compound; system; theory; mean Bader charge on the bonded S neighbors before the kick [e]
monolayer of MoS₂ with S replaced by Cl at 1.4 per nm²; recoil ejection of MoCl from the surface, whole MoCl group kicked away from the surface along its normal, ligands shared with neighbours included, 5 Mo-S and 2 Cl-Mo surface bonds, Mo 1.77 Å below the topmost atom, 1.40 nm² slab cell at 0 K; DFT-r2SCAN; -0.56